| compound | method | remark | activation energy for migration of the Nb–vacancy pair on Mo sites [eV] |
|---|---|---|---|
| diffusion of Nb in bulk bcc Mo | r2SCAN meta-GGA | this method missed its lab check | 1.39 |